DFT results

At the r2SCAN meta-GGA level, an O atom (bonded to 2 In and 1 Ga at 1.86 to 2.07 Å) in amorphous In-Ga-O with In:Ga = 2:1 (non-defective cell, melt-quench realization 8) (remark: such values missed their lab check; a learned potential made the glass) shows a ¹⁷O quadrupole coupling C_Q (eQV_zz/h) of 5.41 MHz and an electric field gradient asymmetry parameter of 0.46.
At the rev-vdW-DF2 level, the reaction Al(C2H5)3* → Al(C2H5)2* + C2H5* on Al-terminated RuAl(100) precovered with 11.2 F per nm² (1.07 nm² cell) (remark: this method missed its lab check on clean surfaces' barriers; the layer rearranges into a higher form than its reference, and a lower one may exist; any barrier to entering the layer is left out) shows an E_TS relative to the gas-phase reactant of -1.40 eV.